First-principles data

r2SCAN+rVV10 run on Hg10TcSiSe4S8 (P1), (100) surface (remark: perhaps lowered by a distortion) finished: surface energy = 0.37 J/m2